Calculated properties

When Fr₂CsCuF₆ (Fm3̄m) is calculated with r2SCAN, the volume per atom is 21 Å³ per atom.
When rock-salt SrTe (Fm-3m) is calculated with r2SCAN, the a is 6.710 Å, the crystallographic density D_x is 4.731 g/cm³, the mean nearest-neighbour (NN) spacing is 3.355 Å and the average distance from Te to its 6 nearest neighbors is 3.355 Å. Experimentally, SrTe (Fm-3m) has a = 6.66 Å (cF8) and a density of 4.83 g/cm³ (rock-salt).